{"compound": "Ir1 Sb2 Ti4", "space_group": "I4/mcm", "method": "r²SCAN", "Fermi-level DOS including spin-orbit effects [per eV per atom]": 0.51}
{"compound": "W2Cr", "space_group": "Cmcm", "method": "r²SCAN", "Fermi-level DOS including spin-orbit effects [per eV per atom]": 0.44, "atomisation energy per atom including spin-orbit effects [eV per atom]": 6.08}
{"compound": "Al1 Cu1 Ga2 Ir2 Ti3", "space_group": "Amm2", "method": "r²SCAN", "Fermi-level DOS including spin-orbit effects [per eV per atom]": 0.24}
{"compound": "Ca3 Cu2 Ir1", "space_group": "Pnma", "method": "r²SCAN", "Fermi-level DOS including spin-orbit effects [per eV per atom]": 0.63, "atomisation energy per atom including spin-orbit effects [eV per atom]": 3.60}
{"compound": "Ru3 Ta2 Ti1", "space_group": "P4/mmm", "method": "r²SCAN", "Fermi-level DOS including spin-orbit effects [per eV per atom]": 0.81, "atomisation energy per atom including spin-orbit effects [eV per atom]": 6.85}
{"compound": "Ga2 Hf1 Mg1 Pd2", "space_group": "P-3m1", "method": "r²SCAN", "Fermi-level DOS including spin-orbit effects [per eV per atom]": 0.46}
{"compound": "La2 Te1", "space_group": "Cmcm", "method": "r2SCAN+rVV10", "Fermi-level DOS including spin-orbit effects [per eV per atom]": 0.87}
{"compound": "Ir1 Rh1 Sr2", "space_group": "Amm2", "method": "r²SCAN", "Fermi-level DOS including spin-orbit effects [per eV per atom]": 0.49}
{"compound": "In8 Ir1 Sc2", "space_group": "P4/mmm", "method": "r²SCAN", "Fermi-level DOS including spin-orbit effects [per eV per atom]": 0.37}
{"compound": "La2YPt2", "space_group": "P4/mbm", "method": "r²SCAN", "Fermi-level DOS including spin-orbit effects [per eV per atom]": 0.96, "atomisation energy per atom including spin-orbit effects [eV per atom]": 5.44}
{"compound": "In2 Sn1", "space_group": "R-3m", "method": "r²SCAN", "Fermi-level DOS including spin-orbit effects [per eV per atom]": 0.39}
{"compound": "Hf4 In1 N2 S1", "space_group": "P-6m2", "method": "r²SCAN", "Fermi-level DOS including spin-orbit effects [per eV per atom]": 0.32}
{"compound": "Ca2Au4SnGe3", "space_group": "P-4m2", "method": "r²SCAN", "Fermi-level DOS including spin-orbit effects [per eV per atom]": 0.34}
{"compound": "B6 Os1 Yb2", "space_group": "Pbam", "method": "r²SCAN", "Fermi-level DOS including spin-orbit effects [per eV per atom]": 0.95}
{"compound": "O6 Sb1 Sr2 Zn1", "space_group": "P21/c", "method": "r²SCAN", "Fermi-level DOS including spin-orbit effects [per eV per atom]": 0.54}
{"compound": "Fe1 Mn1 Sb1 Ti1", "space_group": "F-43m", "method": "r²SCAN", "Fermi-level DOS including spin-orbit effects [per eV per atom]": 0.84}
{"compound": "ordered Hf0.75Ti0.25", "space_group": "P63/mmc", "method": "r²SCAN", "Fermi-level DOS including spin-orbit effects [per eV per atom]": 0.72, "atomisation energy per atom including spin-orbit effects [eV per atom]": 5.65}
{"compound": "NiPt", "space_group": "P2", "method": "r²SCAN", "Fermi-level DOS including spin-orbit effects [per eV per atom]": 0.88, "atomisation energy per atom including spin-orbit effects [eV per atom]": 4.91}
{"compound": "Pt1 Sb2 Y5", "space_group": "Pnma", "method": "r2SCAN+rVV10", "Fermi-level DOS including spin-orbit effects [per eV per atom]": 0.49}
{"compound": "Au1 Ni1 Sn4", "space_group": "P21/c", "method": "r²SCAN", "Fermi-level DOS including spin-orbit effects [per eV per atom]": 0.39}
{"compound": "Al1 La1 Pt1 Si2", "space_group": "I4mm", "method": "r²SCAN", "Fermi-level DOS including spin-orbit effects [per eV per atom]": 0.34, "atomisation energy per atom including spin-orbit effects [eV per atom]": 5.25}
{"compound": "As1 Au2 Bi1", "space_group": "R-3m", "method": "r²SCAN", "Fermi-level DOS including spin-orbit effects [per eV per atom]": 0.39}
{"compound": "B3 Ti1 W1", "space_group": "Cmcm", "method": "r²SCAN", "Fermi-level DOS including spin-orbit effects [per eV per atom]": 0.26, "atomisation energy per atom including spin-orbit effects [eV per atom]": 6.97}
{"compound": "Nb2 Pt3 Ta1", "space_group": "Pmma", "method": "r²SCAN", "Fermi-level DOS including spin-orbit effects [per eV per atom]": 0.44, "atomisation energy per atom including spin-orbit effects [eV per atom]": 6.66}
{"compound": "Ba1 Bi1 La1", "space_group": "I4/mmm", "method": "r2SCAN+rVV10", "Fermi-level DOS including spin-orbit effects [per eV per atom]": 0.82}
{"compound": "C3 P3 Ti4 W2", "space_group": "C2/c", "method": "r²SCAN", "Fermi-level DOS including spin-orbit effects [per eV per atom]": 0.32, "atomisation energy per atom including spin-orbit effects [eV per atom]": 6.45}
{"compound": "Cu2 Pt1 Rh1", "space_group": "C2/m", "method": "r²SCAN", "Fermi-level DOS including spin-orbit effects [per eV per atom]": 0.90, "atomisation energy per atom including spin-orbit effects [eV per atom]": 4.62}
{"compound": "Hf2NiPtCu2Al2", "space_group": "P-4m2", "method": "r²SCAN", "Fermi-level DOS including spin-orbit effects [per eV per atom]": 0.37, "atomisation energy per atom including spin-orbit effects [eV per atom]": 5.24}
{"compound": "Cl8 Cu3 Np1", "space_group": "P-1", "method": "r2SCAN+rVV10", "Fermi-level DOS including spin-orbit effects [per eV per atom]": 0.48}
{"compound": "Ag1 Au3 Ca4", "space_group": "I4/mmm", "method": "r²SCAN", "Fermi-level DOS including spin-orbit effects [per eV per atom]": 0.64}
{"compound": "Ag1 Pd1 Sb2 Sr1", "space_group": "I-4m2", "method": "r2SCAN+rVV10", "Fermi-level DOS including spin-orbit effects [per eV per atom]": 0.24}
{"compound": "Rb4Pu3ZrS8", "space_group": "R-3m", "method": "r2SCAN+rVV10", "Fermi-level DOS including spin-orbit effects [per eV per atom]": 0.77}